## BiTi3O6 (space group P-1), neutral O-site vacancy (VO)
r²SCAN results
net moment change per monovacancy (ΔM_vac): 0.00 μ_B

## Zn4B6O12S (space group I-43m)
r²SCAN results
formation energy from the elements: -2.26 eV per atom

## LaCu16Ga8Al7Te32 (1 0 1) (space group P-4)
r²SCAN results
surface energy σ: 0.39 J/m2

## Sb2Se3 (space group P21/c)
the study of doping limits (r2SCAN+rVV10, against HSE06's band edges) results
p-type dopability limit above the valence band edge: 0.26 eV
n-type doping limit (E_CBM − E_F): 0.11 eV

## ThPt3 (space group Cmcm)
r²SCAN results
compression modulus: 176 GPa

## BiO2 (space group P21/c)
r²SCAN results
magnetization M: 0.00 μB/atom

## Zr10InGa3C6Sb (space group P3m1)
PBEsol results
mass density: 6.83 g/cm^3
formation energy with respect to competing phases: 45 meV per atom
total density of states (TDOS) at E_F: 0.32 per eV per atom

## CdCN2 (space group R-3m), (01-12) surface
r2SCAN+rVV10 results
surface energy σ: 0.56 J/m2

## YB3O6 (space group Ibam)
HSE06 results
computed band-gap energy: 6.93 eV

## CrRuRh2InAs12 (space group P-1)
r²SCAN results
mean atomic volume: 18.7 Å^3/atom

## InAl2Sb3 (space group P63mc)
r2SCAN+rVV10 results
mean atomic volume: 30.9 Å^3/atom

## TaNbIr (0 0 1) (space group Cmmm)
r²SCAN results
remark: on the Nb6Ir5 side of (001), with the saddle 0.02 eV below the gas
DFT-r2SCAN reaction barrier for CH4 dissociation starting from the free molecule and clean surface: 0.00 eV